DFT results

crystal, symmetry, method, remark, result
TiRuGa, P-62m, r2SCAN+SOC, -, formation energy -0.62 eV per atom
AlB2-type ScZn2, -, BEEF-vdW, -, lowest optical phonon at the zone centre (negative if imaginary) 103.4 cm⁻¹
SrCuGe3, I4mm, GGA-PBEsol, -, "density of states within about 0.2 eV of the Fermi level 0.236 states/eV per atom; Drude plasma energy (mean over directions) 5.243 eV; Drude plasma energy (in the basal plane) 6.207 eV; Drude plasma energy (along c) 2.324 eV; resistivity times mean free path, ρλ (mean over directions) 18.42 10⁻¹⁶ Ω m²; resistivity times mean free path, ρλ (in the basal plane) 13.58 10⁻¹⁶ Ω m²"
scheelite LuNbO4, I41/a, RS-DDH+SOC, -, theoretical smallest direct gap 5.947 eV
Hf2S, P63/mmc, GGA-PBEsol, without LO-TO splitting, highest zone-center phonon 326 cm⁻¹
ZnAg3, Pm-3m, rVV10, -, volume 17.4 Å³ per atom
Rb2NaCaF6, Fm-3m, GGA-PBEsol, -, bulk modulus 34 GPa
CaPdAgGa, R3m, r2SCAN+SOC, -, theoretical band gap 0.00 eV